DFT results

Formula & Symmetry & Functional & Remark & Formation energy [eV per atom] \\
\hline
AlIn5 & Cmmm, No. 65 & BEEF-vdW & doubtful: it includes the strain energy of another functional's geometry & 0.11 \\
Ti4BiN2S & P-6m2 & HSE06 hybrid DFT & doubtful: it includes the strain energy of another functional's geometry & -1.31 \\
Fr2Te3 & Cmc21, No. 36 & PET-MAD-S 1.6 (machine-learned potential) & - & -0.85 \\
RuB & P63/mmc & r2SCAN meta-GGA & - & -0.29 \\
Ru3NiSr2Ge4 & C222, No. 21 & SOGGA & - & -0.50 \\
Ga4Te5Se & P1 & r2SCAN meta-GGA & - & -0.45 \\
KBiS2 (potassium bismuth disulfide) & P-3m1, No. 164 & PET-OMat-S+D3(BJ) (machine-learned potential) & - & -0.90 \\
Cd2EuSb2 & P-3m1, No. 164 & MS-B86bl & doubtful: it includes the strain energy of another functional's geometry & -0.51 \\
MgCdZnHgS4 & I-4 & PET-OMAD-S (machine-learned potential) & - & -0.76 \\
Sn2SrBa3O8 & Amm2, No. 38 & r²SCAN-L & doubtful: it includes the strain energy of another functional's geometry & -2.55 \\
Zn2LiCu2Au4 & C2/m, No. 12 & DFT (PBEsol) & - & -0.22 \\
BSiGeAs & P-4, No. 81 & MS2 & doubtful: it includes the strain energy of another functional's geometry & -0.01 \\
AlGa5N3Sb3 & Cm, No. 8 & rev-vdW-DF2 & doubtful: it includes the strain energy of another functional's geometry & -0.11 \\
CdCa2AsSb & Cmc21, No. 36 & TPSS & - & -0.91 \\
ordered Zr0.5Ti2.5Sn & Pmm2, No. 25 & r2SCAN meta-GGA & - & -0.30 \\
Al5Ni2Co3 & P4/mmm, No. 123 & HSE06 hybrid DFT & doubtful: it includes the strain energy of another functional's geometry & -0.56 \\
Ti3Zr3Ge2Si & P-62m, No. 189 & PET-OMat-S (machine-learned potential) & - & -0.77 \\
Nb2TeSe5 & Pm & HSE06+D3(BJ) & doubtful: it includes the strain energy of another functional's geometry & -0.69 \\
B5P2AsSb2 & Imm2 & PET-OMAD-S+D3(BJ) (machine-learned potential) & - & 0.04 \\
AlCu2Ag2 & P3m1, No. 156 & r²SCAN+D3(BJ) & doubtful: it includes the strain energy of another functional's geometry & 0.05 \\
Hg2Cd2SrBa & Imm2, No. 44 & AM05 & doubtful: it includes the strain energy of another functional's geometry & -0.37 \\
TiCu4Te4 & I-42m, No. 121 & PET-OMat-S (machine-learned potential) & - & -0.29 \\
Co3Si2Ge & P-3m1, No. 164 & DFT (PBEsol) & - & -0.37 \\
PtSn2S6 & C2/m, No. 12 & SevenNet-l3i5+D3(BJ) (machine-learned potential) & - & -0.50 \\